Simulation summary

- Ge4SSe2Te in Pmmm, No. 47: PET-OMat-S (machine-learned potential) (remark: without LO-TO splitting) maximum zone-center phonon frequency (no LO-TO splitting) 168 1/cm
- InGaPSb in Pmm2, No. 25, +2.4% biaxial strain in the (100) plane: PBEsol+D3(BJ) (remark: without LO-TO splitting) maximum zone-center phonon frequency (no LO-TO splitting) 307 1/cm